Simulation summary

Formula & Space group & System & Method & Result \\
\hline
Si$_{2}$N$_{2}$O & No. 36 & Mn on the Si site (Mn$_{Si}$), on 1 of 16 sublattice sites & mBEEF & total spin magnetic moment of the cell 2.999 μ_B; maximum spin magnetic moment on a single atom 2.656 μ_B \\
Cr$_{8}$N & No. 136 & - & HSE12 & calculated band-gap energy 0.00 eV \\